DFT results

monoclinic hafnium dioxide (P2<sub>1</sub>/c, No. 14), substitutional Ru impurity at the Hf site, total magnetic moment 1 μB for q = -1 and 0 μB for q = -2
functional: HISS
remark: such values missed their lab check
photon energy of vertical emission on electron capture at charge -1, if radiative: 0.88 eV
vertical photoionisation energy for electron release from charge state -2: 2.87 eV

rutile TiO<sub>2</sub>, (001) film clamped to the lattice of RhO2, space group P42/mnm, the ideal rutile cell's axes a ≤ b, single domain at 0 K and fixed strain
functional: DFT-PBEsol
remark: the same calculation in r2SCAN+rVV10 missed its lab check; undoped rutile TiO2 comes out much too soft
average static permittivity ⟨ε<sub>s</sub>⟩: 266
total (electronic + ionic) out-of-plane dielectric constant: 391
ε<sub>a</sub>(0): 204
total (electronic + ionic) dielectric constant along b: 204
c-axis static κ: 391

atomic boron adsorbed on the Al–Sc-terminated (111) surface of Al<sub>3</sub>Sc, B at its most stable site, 1.1 atoms/nm²
functional: rev-vdW-DF2
maximal displacement magnitude among host atoms: 0.40 angstrom
elastic strain energy stored in the host lattice: 0.63 eV

interstitial Ru solute atom in amorphous Si:H with c_H = 10 at.%, charge state +1, averaged over cells
functional: DFT (r2SCAN)
remark: a learned potential made the glass; charge or spin leaves the guest in some cells
initial-state total magnetic moment for migration: 1 Bohr magnetons
shortest interatomic distance to Ru in the initial state of migration: 2.10 angstrom
strain energy of the glass in the initial state of migration: 1.57 eV

Bi-doped Pbcn Hf<sub>0.5</sub>Zr<sub>0.5</sub>O<sub>2</sub> (12.5 cat.% Bi) with compensating O vacancies on 3.12% of O sites, 0 GPa, Hf<sub>14</sub>Zr<sub>14</sub>Bi<sub>4</sub>O<sub>62</sub> quasirandom supercell, single configuration
functional: DFT-PBEsol
remark: not checked against measurements
minimum pseudocubic lattice parameter: 5.009 angstrom
b<sub>pc</sub> (a<sub>pc</sub> ≤ b<sub>pc</sub> ≤ c<sub>pc</sub>): 5.222 angstrom
length of the longest pseudocubic cell edge: 5.669 angstrom

gas-phase silylation Cu(Me-amd) + SiH4 → Cu(SiH3) + HMe-amd, HMe-amd: N,N'-dimethylacetamidine, Me-amd: N,N'-dimethylacetamidinate
functional: transition-state theory with Eckart tunneling on PBE0-D3(BJ)//ωB97X-D3(BJ)
remark: not checked against measurements; overstated, as the saddle lies below the reactants; the pair may be trapped as a complex
log₁₀ of the second-order rate constant (cm³ molecule⁻¹ s⁻¹) in the infinite-pressure limit at 100 °C: -9.6
log₁₀ of the second-order rate constant (cm³ molecule⁻¹ s⁻¹) in the infinite-pressure limit at 200 °C: -10.2
log₁₀ of the second-order rate constant (cm³ molecule⁻¹ s⁻¹) in the infinite-pressure limit at 300 °C: -10.7
log₁₀ of the second-order rate constant (cm³ molecule⁻¹ s⁻¹) in the infinite-pressure limit at 400 °C: -11.1

H-covered Si(110) with one adatom bound to each topmost Si, etch step (*Si)(*SiH)SiF2 + HF(g) → (*Si)SiF3 + *SiH2 (HF breaking the Si-Si chain bond; once the site has reacted with 1 HF), 1.25 nm² surface cell
functional: HSE06-D3(BJ)//r²SCAN+rVV10
remark: not checked against measurements
reactant adsorption energy (negative if bound): -0.25 eV
product energy relative to the separated reactants: -0.56 eV
reaction energy E<sub>rxn</sub> of product formation at the best site located, referenced to infinitely separated reactants: -0.70 eV

InP(110) slab with 6.1 HCl per nm² adsorbed on its originally bare surface, reaction HCl(g) → HCl(surface, split or whole), 1.47 nm² surface cell
functional: rev-vdW-DF2//r²SCAN+rVV10
remark: r2SCAN+rVV10 missed its lab check on metals; a rebuilt layer, which a real surface needn't reach
mean energy change of the reaction on going from zero to this coverage: -1.17 eV
mean reaction energy between 4.1 nm⁻² and this coverage: -0.47 eV

the gas-phase dissociative ionization e⁻ + SiMe2(OSiMe3)2 → (CH3)3SiOSi(CH3)2OSi(CH2)(CH3)2⁺ (rearranged) + H + 2 e⁻, parent molecule: octamethyltrisiloxane
functional: PBE0-D3(BJ)//ωB97X-D3(BJ)
remark: not checked against measurements
minimum energy thermochemically required for the reaction at 0 K: 9.93 eV

Al at the Cu(111)/Ti(0001) coincidence interface, preferred site, one solute per 0.66 nm², interface cell of 4:3 surface cells, relative rotation 30°, strain applied to Ti -0.6% and -0.6%
functional: DFT (r2SCAN)
remark: an idealized interface, with no sites tried inside the Ti
nearest Cu neighbor distance of the Al solute: 2.43 angstrom
nearest Ti neighbor distance of the Al solute: 2.82 angstrom
Hirshfeld magnetic moment of the Al solute: 0.00 Bohr magnetons
Al solute Voronoi volume: 12.5 Å³

amorphous Si2N2O with 1.7 NH2, 3.4 OH and 3.4 NH per nm², reaction O-H* + HfCl4 → O-HfCl3* + HCl, 1.18 nm² cell
functional: rev-vdW-DF2//r²SCAN+rVV10
remark: not checked against measurements; its edge-sharing tetrahedra may be unusually reactive; one patch of a glass that a learned potential made; the slab has a lower form
E(separated products) − E(separated reactants): -0.29 eV

hydrolysis of the Si–C bond in Si(CH<sub>2</sub>SiH<sub>3</sub>)F<sub>2</sub>-CH<sub>2</sub>SiH<sub>3</sub> (a cluster model of SiC or SiCO) by water in aqueous solution, 3 additional explicit water molecules, pure water, associative pathway, not the lowest one found
functional: ωB97M-V/C-PCM//B3LYP-D4
remark: this method missed its lab check
free energy of activation ΔG<sub>act</sub> (25 °C, max. rise from reactants or any prior minimum): 178.1 kJ/mol

amorphous indium gallium zinc oxide with an atomic ratio of In:Ga:Zn = 1:4:1, Ga atom (bonded to 4 O; 3.33 Å from the defect) at an O vacancy holding one H (charge -1; as H on metal; the missing O was bonded to 3 Ga; nearest metals Ga at 1.8 Å, Ga at 2.2 Å, Ga at 2.4 Å, Ga at 2.8 Å and Zn at 3.2 Å)
functional: DFT (r2SCAN)
remark: such values missed their lab check; a learned potential made the glass; it may ionize in a larger cell; metals trap two of the electrons, and in HSE06 such forms are almost never as stable as charge +1
⁷¹Ga quadrupolar coupling constant C_Q: -23.9 MHz
quadrupolar asymmetry: 0.83

reaction HF + [Si(O)(OH)<sub>2</sub>(OSiH<sub>3</sub>)]⁻ → SiH<sub>3</sub>(OH) + [Si(O)F(OH)<sub>2</sub>]⁻ in aqueous solution, undissociated species, c = 1 mol/L, pure H2O as implicit solvent only
functional: ωB97M-V/SMD//B3LYP-D4
remark: checked against only a few measurements; the continuum hydrates HF too weakly; continuum solvation is poor at so high a charge
Δ<sub>r</sub>G(25 °C): -42.9 kJ/mol
ΔE<sub>elec</sub> of reaction: -35.1 kJ/mol

hydrogenated amorphous silicon, with 10% H (modelled as H12Si108), reaction Si-Si + H2 → Si-H + H-Si of one molecule with one Si-Si bond, at one 2.37 Å bond picked for a low transition state, with the attacked Si bonded to 4 Si, and the leaving Si to 4 Si at angles of 84°, 121° and 131° to the bond
functional: transition-state theory on r²SCAN+rVV10
remark: not checked against measurements; a learned potential made the glass; other bonds change too; some cells of the glass have a lower form; may be several orders of magnitude too high; the highest of 2 saddles; a higher saddle may lie on the way; no tunnelling or back reaction
log10 per-bond rate (s⁻¹, equilibrated with 1 bar of gas, 25 °C): -11.1

AlHBr<sub>2</sub>* dissociation to AlHBr* + Br* at the (110) surface of molybdenum
functional: non-spin-polarized r²SCAN+rVV10//rev-vdW-DF2 in VASP
remark: the same calculation in rev-vdW-DF2 missed its lab check; these minima needn't be the lowest
forward E<sub>b</sub> with the local minimum just ahead of the TS on the path as initial state: 0.009 eV
reverse activation barrier from the local minimum immediately after the transition state: 0.596 eV